Computed values

At the PET-OMat-S+D3(BJ) (machine-learned potential) level, CsKSe3 (Cm) shows a bulk modulus of 15 GPa.
At the mBJ level, a neutral As-on-In antisite in CuPt-ordered InGaAs2 (R3m) (28-atom cell) shows a largest spin moment on one atom of 0.000 μB.
According to PET-OMat-S (machine-learned potential), a Mn atom occupying a Ti lattice site in Ta3TiC4 (Pm-3m, no. 221) (1 out of 4) has a substitution energy of 2.9 eV.
According to PBE+D3(BJ), a 2D sheet of β-zirconium nitride chloride (thickness of 2 layers) has an ionization energy of 6.6 eV.
At the vdW-DF-cx level, a sheet of Hf2ZrS6 (C2/m) (2 layers) shows an ionization energy of 6.4 eV.
At the r2SCANh level, neutral interstitial O in YScSi2O7 (C2, no. 5) (33 atoms per supercell) shows a theoretical widest gap near the Fermi level of 5.768 eV and a theoretical gap between filled and empty levels of 5.768 eV.
According to PBEsol, a Pt atom occupying a Co lattice site in Heusler FeCo2In (Fm-3m, no. 225) (1 out of 16) has a lattice constant a of 5.919 Å, a mean distance from the doped site to its 8 nearest neighbours of 2.638 Å and a change in volume per atom of 1.797 %.
According to PBE, ordered CuCl0.5I0.5(010) surface (Pmc21, no. 26) (7.0 Å thick film) has an electron affinity of 3.2 eV.
According to PBEsol, an O atom occupying a P lattice site in GaAlPSb (R3m, no. 160) (1 out of 7) has a substitution energy of -1.0 eV.
At the PBE+D3(BJ) level, selenium monosulfide (P2, no. 3) (remark: doubtful) shows a theoretical widest gap near the Fermi level of 1.003 eV and a theoretical gap between filled and empty levels of 1.003 eV.
According to MACE-MPA-0 (machine-learned potential), CdMg3STe3 (Pmm2, no. 25) has an energy of formation of -0.9 eV/atom.
According to PET-OMat-S+D3(BJ) (machine-learned potential), ordered InAs0.25P0.75 (Amm2, no. 38) has a volume of 26 Å³/atom.
At the PBEsol level, alpha-lithium aluminate(11-20) surface (R-3m, no. 166) (8.5 Å thick film) shows an electron affinity of 2.4 eV.
According to PET-OMat-S (machine-learned potential), YScAlN3 (C2/m, no. 12) has a bulk modulus of 177 GPa.
At the RPBE level, wolframite-type scandium tantalate(001) surface (7.7 Å thick film) shows an electron affinity of 3.2 eV.
At the PBE+D3(BJ) level, a sheet of SnPtS2SeTe (Pm) (1 layer) (remark: doubtful) shows an ionization energy of 4.5 eV.